Calculations on the decomposition of adsorbed CH2CHC to adsorbed CHCHC and adsorbed H on the silicon-terminated (10-11) face of hexagonal MoSi2 with harmonic transition-state theory on rev-vdW-DF2 (remark: this method missed its lab check on barriers) yield a log10(kf/s⁻¹) at 200 °C of 8.0, a log10(kf/s⁻¹) at 300 °C of 8.8, a log10(kf/s⁻¹) at 400 °C of 9.4 and a log10 of the backward rate constant in site⁻¹ s⁻¹ at 300 °C and unit coverages of 5.4.